- gaseous GaMe(OSiMe3)⁻, singlet, anion of: methyl(trimethylsiloxo)gallium: ωB97X-D3(BJ) zero-point energy 4.047 eV
- aqueous Ge-O scission with H2O2 as the etching species (no O-O cleavage, GeCl3-OGeH3 cluster for GeO2), associative attack at 1 molar etchant, with 3 more water molecules included explicitly: LC-ωPBE-D3(BJ)/SMD//B3LYP-D4 (remark: this method missed its lab check; the change with temperature is unreliable) log10 of the Eyring rate per bond in s⁻¹ (80 °C, 1 mol/L of etchant) 1.2